Simulation summary

AlInBaF6 in P3m1; r2SCAN; average Ba vibrational frequency ωav: 83 cm-1; average In vibrational frequency ωav: 75 cm-1; average Al vibrational frequency ωav: 452 cm-1; average F vibrational frequency ωav: 278 cm-1
Ba2FeInO5 in Imma; r2SCAN+U; average Ba vibrational frequency ωav: 103 cm-1; average Fe vibrational frequency ωav: 285 cm-1; average In vibrational frequency ωav: 174 cm-1; average O vibrational frequency ωav: 352 cm-1
PtFeSr4O8 in Cmmm; r2SCAN+U; average Sr vibrational frequency ωav: 133 cm-1; average Fe vibrational frequency ωav: 264 cm-1; average Pt vibrational frequency ωav: 198 cm-1; average O vibrational frequency ωav: 349 cm-1
gamma-MnS in P63mc; r2SCAN; average Mn vibrational frequency ωav: 160 cm-1; average S vibrational frequency ωav: 245 cm-1
Pt3MnO8 in R-3m; r2SCAN+rVV10; average Mn vibrational frequency ωav: 315 cm-1; average Pt vibrational frequency ωav: 203 cm-1; average O vibrational frequency ωav: 519 cm-1
AcOBr in P4/nmm; r2SCAN; average Ac vibrational frequency ωav: 103 cm-1; average O vibrational frequency ωav: 355 cm-1; average Br vibrational frequency ωav: 98 cm-1
Ga4InAgTe8 in C2; r2SCAN+rVV10; average Ag vibrational frequency ωav: 85 cm-1; average In vibrational frequency ωav: 115 cm-1; average Ga vibrational frequency ωav: 159 cm-1; average Te vibrational frequency ωav: 106 cm-1
V2MnSe4 in C2/m; r2SCAN; average Mn vibrational frequency ωav: 139 cm-1; average V vibrational frequency ωav: 218 cm-1; average Se vibrational frequency ωav: 153 cm-1
Ga5CuSe8 in P-42m; r2SCAN; average Cu vibrational frequency ωav: 119 cm-1; average Ga vibrational frequency ωav: 173 cm-1; average Se vibrational frequency ωav: 153 cm-1
2H-NbLiS2; r2SCAN; average Li vibrational frequency ωav: 283 cm-1; average Nb vibrational frequency ωav: 222 cm-1; average S vibrational frequency ωav: 297 cm-1
HfTeO5 in C2/c; r2SCAN; average Hf vibrational frequency ωav: 160 cm-1; average Te vibrational frequency ωav: 280 cm-1; average O vibrational frequency ωav: 465 cm-1
Ta2Sr3O8 in C2/c; r2SCAN; average Sr vibrational frequency ωav: 152 cm-1; average Ta vibrational frequency ωav: 182 cm-1; average O vibrational frequency ωav: 436 cm-1
LaGe in Cmcm; r2SCAN; average La vibrational frequency ωav: 101 cm-1; average Ge vibrational frequency ωav: 131 cm-1
Y4O4S3 in Amm2; r2SCAN; average Y vibrational frequency ωav: 185 cm-1; average O vibrational frequency ωav: 430 cm-1; average S vibrational frequency ωav: 221 cm-1
BiNa3 in Fm-3m; r2SCAN+rVV10; average phonon wavenumber: 112 cm-1; θD (from mean phonon frequency): 215 K; largest gap in the phonon spectrum: 16 cm-1; E_ZPE: 20.8 meV atom⁻¹; heat capacity per unit mass at constant volume and 298 K: 0.348 J/g·K
Sr2Nb2O7 in C2/m; r2SCAN; average Sr vibrational frequency ωav: 147 cm-1; average Nb vibrational frequency ωav: 267 cm-1; average O vibrational frequency ωav: 409 cm-1